First-principles data

Within DFT (PBEsol), barium azide in P63/m (wavelength: 800, thickness: 10) is found to have a ΔR between polarizations at 800 nm of 25 points.